DFT results

* beta-SiC: GFN1-xTB (tight binding) (remark: doubtful: the result may have an error that comes from the set-up or the analysis) electron effective mass 0.43 m0 [experimental value: electron mass = 0.345 m_e (cubic, average mass at X valley)]
* ScY2Al2N5 (space group C2/m): GGA-PBE electron effective mass 0.33 m0
* Ge2SbS2I3 (space group Cmcm): TASK electron effective mass 0.26 m0
* Na4SnS4 (space group P-421c), +2% uniaxial strain along [110], other dimensions held: GGA-PBE electron effective mass 0.32 m0